Computed values

Task: estimate the r2SCAN+rVV10 result for AsCoP2 (#44).
Answer: formation energy per atom -0.42 eV/atom

Q: What does DFT (r2SCAN) give for CdGeTe4Tl2 (#121)?
A: The formation energy per atom is -0.35 eV/atom.

Task: estimate the DFT (PBE) result for CaGaHSi (#156).
Answer: formation energy per atom -0.38 eV/atom

Task: estimate the r2SCAN+U result for Ba2MoO4 (Immm).
Answer: formation energy per atom -2.72 eV/atom

Task: estimate the r2SCAN+rVV10 result for Rb2Ra2V3F12 (P-3m1).
Answer: formation energy per atom -3.42 eV/atom

Task: estimate the HSEsol result for Cs2MgTeS (Ima2).
Answer: formation energy per atom -1.31 eV/atom

Task: estimate the DFT (r2SCAN) result for MoN3Sc (#62).
Answer: formation energy per atom -0.92 eV/atom

Q: What does DFT (r2SCAN) give for Li2O3Re (#15)?
A: The formation energy per atom is -1.91 eV/atom.

Q: What does DFT (r2SCAN) give for Ni6Si2B (P-62m)?
A: The formation energy per atom is -0.47 eV/atom.

Q: What does hybrid DFT (HSE06) give for KMn2P2 (#139)?
A: The formation energy per atom is -0.56 eV/atom.

Task: estimate the r2SCAN+U result for CoF8Mn (#12).
Answer: formation energy per atom -2.00 eV/atom

Q: What does DFT (PBE) give for As2BaGa2 (#166)?
A: The formation energy per atom is -0.63 eV/atom.

Task: estimate the DFT (r2SCAN) result for BaOTe2Ti2 (#123).
Answer: formation energy per atom -1.75 eV/atom

Task: estimate the r2SCAN+D4 result for dolerophanite (Cu2O5S).
Answer: formation energy per atom -1.11 eV/atom
Experiment gives Cu2O5S (C2/m) a formation enthalpy of -927.6 kJ/mol (298 K).

Task: estimate the DFT (r2SCAN) result for B2Co5Gd2 (#166).
Answer: formation energy per atom -0.26 eV/atom

Q: What does DFT (r2SCAN) give for Na2AsF5 (P-1)?
A: The formation energy per atom is -2.59 eV/atom.

Task: estimate the DFT (PBE) result for CrIS (#131).
Answer: formation energy per atom -0.54 eV/atom

Task: estimate the r2SCAN+rVV10 result for Bi3HO4S (#12).
Answer: formation energy per atom -1.16 eV/atom

Task: estimate the DFT (PBE) result for NH3BH3 (Pmn21).
Answer: formation energy per atom -0.28 eV/atom

Q: What does r2SCAN+rVV10 give for Rb5OI2Br (P4/mmm)?
A: The formation energy per atom is -1.58 eV/atom.

Task: estimate the DFT (PBE) result for Ba2O7P2 (#12).
Answer: formation energy per atom -2.67 eV/atom

Task: estimate the DFT (PBE) result for KN2Nb (#227).
Answer: formation energy per atom -0.72 eV/atom

Task: estimate the r2SCAN+D4 result for V2Pt3 (Pmm2).
Answer: formation energy per atom -0.61 eV/atom

Q: What does DFT (r2SCAN) give for NiRh2Se4 (C2/m)?
A: The formation energy per atom is -0.43 eV/atom.